Calculations on HgCu2GeSeS3 (Cm) with r2SCAN meta-GGA yield a net magnetic moment μ of 0.00 Bohr magnetons per atom.

Calculations on Mg2P2Se6 (R-3) with r²SCAN+rVV10 yield a net magnetic moment μ of 0.00 Bohr magnetons per atom.

Calculations on Fe2P2O7 (P21/c) with r²SCAN+U yield a net magnetic moment μ of 0.00 Bohr magnetons per atom.

Calculations on Y2ZrMoO8 (yttrium zirconium molybdenum oxide) (I-4) with r2SCAN meta-GGA yield a net magnetic moment μ of 0.00 Bohr magnetons per atom.

Calculations on ScBO3 (Cmcm) with r2SCAN meta-GGA yield a net magnetic moment μ of 0.00 Bohr magnetons per atom.

With r2SCAN meta-GGA, we obtain for MnB4 (Im-3m) a net magnetic moment μ of 0.00 Bohr magnetons per atom.

Calculations on intermetallic Fe5Al3 (P4/mbm) with r2SCAN meta-GGA yield a net magnetic moment μ of 0.00 Bohr magnetons per atom.

Calculations on CaCu5-type Fe5Y with r2SCAN meta-GGA yield a net magnetic moment μ of 2.02 Bohr magnetons per atom.

With r²SCAN+rVV10, we obtain for As2Se5 (Fdd2) a net magnetic moment μ of 0.00 Bohr magnetons per atom.

Calculations on KSrCO3F (P-6m2) with r2SCAN meta-GGA yield a net magnetic moment μ of 0.00 Bohr magnetons per atom.

Calculations on Zn2As2O7 (C2/m) with r2SCAN meta-GGA yield a net magnetic moment μ of 0.00 Bohr magnetons per atom.

With r2SCAN meta-GGA, we obtain for Tb2Dy3S6 (terbium dysprosium sulfide) (C2/m) (remark: 4f moments left out) a net magnetic moment μ of 0.00 Bohr magnetons per atom.

Calculations on α-B2O3 (P3121) with r2SCAN meta-GGA yield a net magnetic moment μ of 0.00 Bohr magnetons per atom.

With r²SCAN+rVV10, we obtain for Sr5P2O2 (P4/mmm) a net magnetic moment μ of 0.00 Bohr magnetons per atom.